{"compound": "a-InGaZnO4:H_i", "system": "168-atom model no. 2", "method": "r2SCAN + transition-state theory", "remark": "a learned potential made the glass; not checked against measurements", "ratio of the proton's diffusivity to the deuteron's (at 100 °C)": 1.5, "ratio of the proton's diffusivity to the deuteron's (at 200 °C)": 1.5, "ratio of the proton's diffusivity to the deuteron's (at 300 °C)": 1.5, "ratio of the proton's diffusivity to the deuteron's (at 400 °C)": 1.5}
{"compound": "interstitial H in a non-crystalline In-Ga-Zn mixed oxide (In:Ga:Zn = 10:1:1 by moles of metal)", "system": "177-atom model no. 1", "method": "r2SCAN + transition-state theory", "remark": "a learned potential made the glass; not checked against measurements", "ratio of the proton's diffusivity to the deuteron's (at 100 °C)": 2.6, "ratio of the proton's diffusivity to the deuteron's (at 200 °C)": 2.1, "ratio of the proton's diffusivity to the deuteron's (at 300 °C)": 1.8, "ratio of the proton's diffusivity to the deuteron's (at 400 °C)": 1.7}
{"compound": "interstitial H in a non-crystalline In-Ga-Zn mixed oxide (In:Ga:Zn = 1:1:2 by moles of metal)", "system": "162-atom model no. 3", "method": "r2SCAN + transition-state theory", "remark": "a learned potential made the glass; not checked against measurements", "ratio of the proton's diffusivity to the deuteron's (at 100 °C)": 2.2, "ratio of the proton's diffusivity to the deuteron's (at 200 °C)": 1.9, "ratio of the proton's diffusivity to the deuteron's (at 300 °C)": 1.8, "ratio of the proton's diffusivity to the deuteron's (at 400 °C)": 1.6}
{"compound": "interstitial H in a non-crystalline In-Ga-Zn mixed oxide (In:Ga:Zn = 1:4:1 by moles of metal)", "system": "174-atom model no. 6", "method": "r2SCAN + transition-state theory", "remark": "a learned potential made the glass; not checked against measurements", "ratio of the proton's diffusivity to the deuteron's (at 100 °C)": 1.6, "ratio of the proton's diffusivity to the deuteron's (at 200 °C)": 1.5, "ratio of the proton's diffusivity to the deuteron's (at 300 °C)": 1.5, "ratio of the proton's diffusivity to the deuteron's (at 400 °C)": 1.5}